## MoPt2 (space group I4/mmm)
LDA results
electronic density of states near the Fermi level (within about 0.2 eV): 0.716 states/eV per atom
average vF: 2.357 10⁵ m/s

## Al1 Cd1 O1 Sb1 (space group Cm, monoclinic)
HISS results
calculated band-gap energy: 0.00 eV

## dihafnium nitride (space group Pnnm, orthorhombic)
HSE06 results
remark: doubtful: it includes the strain energy of another functional's geometry
ΔHf: -1.28 eV per atom

## rhombohedral LaFeO3 (space group R-3c), -1% uniaxial strain along [0001]
r2SCAN+rVV10 results
spin polarisation of the electronic states near the Fermi level: -17.61 %
largest local magnetic moment (spin contribution): 3.968 Bohr magnetons
strain energy: 1.043 meV/atom
stress along the uniaxial loading direction (positive for tension): -2.325 GPa
experimental value: unstrained LaFeO3 (Pnma): ordered moment = 4.6 μB (for Fe)